Calculated properties

With LAK on r²SCAN geometries, we obtain for an O atom (bonded to 2 Ga and 1 Zn; 3.17 Å from the defect) (the higher in coupling of 2 such) at an O vacancy (charge +2; the missing O was bonded to 1 In and 2 Ga; nearest metals In at 2.3 Å, Ga at 2.5 Å, Zn at 2.9 Å, Ga at 3.1 Å and Ga at 3.5 Å) in reduced-density amorphous InGaZnO₄ (ρ = 5.53 g cm⁻³) (remark: such values missed their lab check; a learned potential made the glass) a quadrupole coupling C_Q of ¹⁷O of 5.22 MHz.